| compound | case | functional | remark | elastic constant C44 [GPa] | elastic constant C55 [GPa] | elastic constant C66 [GPa] |
|---|---|---|---|---|---|---|
| polar o-Hf0.5Zr0.5O2 with 6.25% of the cations replaced by Mg and 3.12% of the O sites left vacant as compensation | biaxially strained (0%) (001) film, one Hf15Zr15Mg2O62 special quasi-random supercell, monodomain state, direction 1 the long axis and direction 3 the polar axis, with P measured from fluorite | r2SCAN | not checked against measurements | 74 | 73 | 101 |
| polar o-ZrO2 with 9.38% of the cations replaced by Pb and 4.69% of the O sites left vacant as compensation | stress-free, one Zr29Pb3O61 SQS, monodomain, 1 = long axis, 3 = polarization direction with fluorite as the nonpolar reference | HSE06 | not checked against measurements | 73 | 51 | 80 |
| polar orthorhombic (Pca21) HfO2 with Yb on 6.25% of the cation sites and compensating vacancies on 1.56% of the O sites | stress-free, one quasi-random Hf30Yb2O63 cell, single domain, axis 1 the long one and 3 along the polarization as counted from fluorite | r2SCAN | not checked against measurements | 90 | 82 | 122 |
| polar orthorhombic (Pca21) Hf0.5Zr0.5O2 | biaxially strained (-3%) (111) film, one Hf16Zr16O64 special quasi-random supercell, monodomain state, direction 1 the long axis and direction 3 the polar axis, with P measured from fluorite | LDA | not checked against measurements | 95 | 109 | 149 |
| Hf0.5Zr0.5O2:(Lu,Ta) in the polar Pca2₁ phase, on 6.25% and 6.25% of cation sites respectively | stress-free, one Hf14Zr14Lu2Ta2O64 SQS, monodomain, 1 = long axis, 3 = polarization direction with fluorite as the nonpolar reference | r2SCAN | not checked against measurements | 90 | 86 | 126 |
| polar o-HfO2 with 6.25% of the cations replaced by Y and 1.56% of the O sites left vacant as compensation | stress-free, one Hf30Y2O63 SQS, monodomain, 1 = long axis, 3 = polarization direction with fluorite as the nonpolar reference | PBEsol | not checked against measurements | 85 | 81 | 118 |
| polar o-HfO2 with 6.25% of the cations replaced by Al and 1.56% of the O sites left vacant as compensation | biaxially strained (-1%) (001) film, one Hf30Al2O63 special quasi-random supercell, monodomain state, direction 1 the long axis and direction 3 the polar axis, with P measured from fluorite | r2SCAN+rVV10 | not checked against measurements | 76 | 74 | 118 |
| polar o-HfO2 with 6.25% of the cations replaced by Pb and 3.12% of the O sites left vacant as compensation | stress-free, one Hf30Pb2O62 SQS, monodomain, 1 = long axis, 3 = polarization direction with fluorite as the nonpolar reference | r2SCAN | not checked against measurements | 90 | 82 | 111 |
| polar o-ZrO2 with 12.5% of the cations replaced by La and 3.12% of the O sites left vacant as compensation | biaxially strained (+2%) (001) film, one Zr28La4O62 special quasi-random supercell, monodomain state, direction 1 the long axis and direction 3 the polar axis, with P measured from fluorite | PBEsol | not checked against measurements; the polar phase is strongly distorted | 55 | 33 | 55 |
| polar orthorhombic (Pca21) HfO2 with Er on 6.25% of the cation sites and compensating vacancies on 1.56% of the O sites | (111) film at 0% biaxial strain, one quasi-random Hf30Er2O63 cell, single domain, axis 1 the long one and 3 along the polarization as counted from fluorite | r2SCAN | not checked against measurements | 90 | 81 | 121 |
| polar o-ZrO2 with 6.25% of the cations replaced by In and 1.56% of the O sites left vacant as compensation | biaxially strained (-2%) (111) film, one Zr30In2O63 special quasi-random supercell, monodomain state, direction 1 the long axis and direction 3 the polar axis, with P measured from fluorite | LDA | not checked against measurements | 81 | 88 | 118 |
| polar o-HfO2 with 6.25% of the cations replaced by Nd and 1.56% of the O sites left vacant as compensation | stress-free, one Hf30Nd2O63 SQS, monodomain, 1 = long axis, 3 = polarization direction with fluorite as the nonpolar reference | r2SCAN+rVV10 | not checked against measurements | 92 | 85 | 122 |